DFT results

Crystal & Space group & Case & Functional & Mean density of states in a window of roughly ±0.4 eV centred on E$_F$ [states/eV per atom] \\
\hline
TiRuSi & Pnma & Al substituting for Si, 1 in 8 & HSE06 hybrid DFT & 0.239 \\
TaNbSi3C5 & P3m1 & - & vdW-DF2 & 0.345 \\
V$_8$W$_5$ & R$\bar{3}$m, No. 166 & neutral W vacancy (Vac$_\text{W}$) (15-fold site), supercell of 52 atoms & HSE06 hybrid DFT & 0.584 \\
Rh$_3$Bi$_2$Se$_2$ & C2/m, No. 12 & P-for-Se substitution (P$_\text{Se}$), 25% P substitution & DFT (PBEsol) & 0.484 \\
Ti5Nb5Mo2 & C2/m & neutral Ti vacancy (next to 6 Mo, 6 Nb and 2 Ti), 36-atom cell & r2SCAN meta-GGA & 1.359 \\
Ga$_5$NAs$_4$ & Imm2, No. 44 & neutral Ga vacancy (V$_\text{Ga}$) (next to 2 N), supercell of 30 atoms & HSE12s & 0.200 \\
Hf$_5$Pt$_3$ & I4/mcm, No. 140 & neutral Pt on the Hf site (Pt$_\text{Hf}$) (4-fold site), supercell of 32 atoms & DFT (PBEsol) & 1.010 \\
Rh3Ga2Al2 & R-3m & Zn substituting for Al, 1 in 8 & HSE12s+SOC & 0.354 \\